RPBE run on FeSi-type RuSi (P213) (remark: +2.19 eV and +1.76 eV on other faces) finished: ΔE_C (RPBE) = 2.61 eV
RPBE run on cobalt nickel aluminum silicide (Co3NiAlSi3) (R3), (10-11) face finished: ΔE_C (RPBE) = 2.61 eV